formula	space group	case	theory	calculated band gap [eV]	experiment
Zr3TaC2N2(11-20) surface	R-3m, rhombohedral	film 8.0 angstroms in thickness	HSE06	0.00	-
magnesium orthogermanate (Mg2GeO4)	Pbam, orthorhombic	(010) facet, film 4.5 angstroms in thickness	TASK	4.84	Mg2GeO4 (spinel, Fd-3m): optical gap = 5.1 eV (film, spectroscopic ellipsometry)
Ba2CaMoO6(010) surface	C2/m, monoclinic	film 5.9 angstroms in thickness	HLE17	2.53	-
Y2InSn2(100) surface	P4/mbm, tetragonal	film 11.6 angstroms in thickness	r2SCAN	0.00	-
Ta5Te2	I4/mmm, tetragonal	freestanding sheet, number of layers: 1	HSE12s	0.00	-
ZrNbN	P4/nmm	(100) surface, 8.2 Å film	HSE06	0.00	-
Ba2MgAu	P4/mmm, tetragonal	-	HSE06	0.00	-
LaCoPdP2(110) surface	P4/nmm, tetragonal	film 8.2 angstroms in thickness	HSE06	0.00	-
TaV4Ga3(100) surface	Immm, orthorhombic	film 8.5 angstroms in thickness	HISS	0.00	-
Sc4TaS2	Cmcm, orthorhombic	-	PBEsol	0.00	-
RbInS2	R-3m, rhombohedral	-	GW (G0W0 from r²SCAN)	3.09	-
InGa4NAs4(11-20) surface	R3m, rhombohedral	film 3.9 angstroms in thickness	HSE06	2.57	-